First-principles data

According to r²SCAN, YZr3 (Pmmn, #59) has a lightness (L*) of 82, a CIELAB a* (+ red, − green) of 1, a colour coordinate b* of 0.00 and a C*_ab of 1.
According to r²SCAN, Ca2IrPt3Al4 (P-4m2) has a lightness (L*) of 82, a CIELAB a* (+ red, − green) of 1, a colour coordinate b* of 2 and a C*_ab of 2.
According to r²SCAN, YbNi4As2 (P42/mnm, #136) has a lightness (L*) of 77, a CIELAB a* (+ red, − green) of -2, a colour coordinate b* of 8 and a C*_ab of 8.
According to r²SCAN, Ba2PdO4 (I4/mmm, #139) has a lightness (L*) of 58, a CIELAB a* (+ red, − green) of 14, a colour coordinate b* of 24 and a C*_ab of 28.
According to r²SCAN, MgRuAl4 (Pmma, #51) has a lightness (L*) of 81, a CIELAB a* (+ red, − green) of -1, a colour coordinate b* of 1 and a C*_ab of 1.
According to r²SCAN, VGeSb (P4/nmm, #129) has a lightness (L*) of 78, a CIELAB a* (+ red, − green) of 0.00, a colour coordinate b* of -2 and a C*_ab of 2.
At the r²SCAN level, RhAgZn6 (Pmm2, #25) shows a lightness (L*) of 80, a CIELAB a* (+ red, − green) of 4, a colour coordinate b* of 6 and a C*_ab of 7.
According to r²SCAN, Y2Cu3ZnGa4 (P-4m2) has a lightness (L*) of 74, a CIELAB a* (+ red, − green) of 1, a colour coordinate b* of 0.00 and a C*_ab of 1.
At the r²SCAN level, CaYPt2P2 (P-3m1) shows a lightness (L*) of 72, a CIELAB a* (+ red, − green) of 2, a colour coordinate b* of 16 and a C*_ab of 17.
According to r²SCAN, Pd7AuP2 (I4/mmm, #139) has a lightness (L*) of 75, a CIELAB a* (+ red, − green) of 5, a colour coordinate b* of 0.00 and a C*_ab of 5.
At the r²SCAN level, La2AsO2 (I4/mmm, #139) shows a lightness (L*) of 38, a CIELAB a* (+ red, − green) of 11, a colour coordinate b* of -14 and a C*_ab of 18.
According to r2SCAN+rVV10, BaCu2AlSe4 (I222, #23) has a lightness (L*) of 48, a CIELAB a* (+ red, − green) of -1, a colour coordinate b* of -7 and a C*_ab of 8.
According to r²SCAN, CoPd6Cu (P4/mmm) has a lightness (L*) of 86, a CIELAB a* (+ red, − green) of 1, a colour coordinate b* of 3 and a C*_ab of 3.
According to r²SCAN, Co6Zn2CN (P4/mmm) has a lightness (L*) of 76, a CIELAB a* (+ red, − green) of -2, a colour coordinate b* of 9 and a C*_ab of 9.
According to r²SCAN, Ni3B (Pnma) has a lightness (L*) of 82, a CIELAB a* (+ red, − green) of -1, a colour coordinate b* of 9 and a C*_ab of 9.
According to r²SCAN, Au9Sn (C2/m, #12) has a lightness (L*) of 86, a CIELAB a* (+ red, − green) of 7, a colour coordinate b* of 11 and a C*_ab of 13.